DFT results

In2AsP in P-4m2 | LDA | maximum phonon frequency at Γ (simulation cell) 312.3 1/cm | excess enthalpy over a mechanical mixture of F-43m InAs and F-43m InP 5.977 meV atom⁻¹
Ca4SbAsSe in P3m1 | PBEsol | maximum phonon frequency at Γ (simulation cell) 231.5 1/cm
AlGa3As3P in R3m | PBEsol | maximum phonon frequency at Γ (simulation cell) 403.7 1/cm | excess enthalpy over a mechanical mixture of P-43m AlGa3P4 and P-43m AlGa3As4 5.729 meV atom⁻¹
CoTaNbO6 in Cm | MACE-MPA-0 (machine-learned potential) | maximum phonon frequency at Γ (simulation cell) 836.4 1/cm
In3GaTe4 in I422 | LDA | maximum phonon frequency at Γ (simulation cell) 188.7 1/cm
Si3GeO8 in P1 | r2SCAN+D3(BJ)-ATM | maximum phonon frequency at Γ (simulation cell) 1194 1/cm | excess enthalpy over a mechanical mixture of P1 SiO2 and P1 GeO2 4.295 meV atom⁻¹
Bi2Sb2SeS2Te3, two-dimensional structure | PBE | maximum phonon frequency at Γ (simulation cell) 227.6 1/cm | alloy formation energy referenced to the corresponding Bi2Sb2Se3Te3 and Bi2Sb2S3Te3 sheets -1.496 meV atom⁻¹
zinc-blende InP in F-43m | LDA | maximum phonon frequency at Γ (simulation cell) 325.0 1/cm
CuAu-ordered AlGaN2 in P-4m2 | PBEsol+D3 | maximum phonon frequency at Γ (simulation cell) 710.2 1/cm
CsCl in Pm-3m | LDA | maximum phonon frequency at Γ (simulation cell) 138.3 1/cm
Y4P2S3 in P-43m | PBE | maximum phonon frequency at Γ (simulation cell) 362.6 1/cm | ν (Hill average) 0.403 | polycrystalline P-wave velocity 4.351 km/s | transverse elastic wave velocity in the polycrystal 1.752 km/s | θ_D from the mean sound velocity 191.2 K
Na3SbSeS3 in R3m | PET-OMat-S (machine-learned potential) | maximum phonon frequency at Γ (simulation cell) 362.7 1/cm | excess enthalpy over a mechanical mixture of I-43m Na3SbS4 and I-43m Na3SbSe4 -0.033 meV atom⁻¹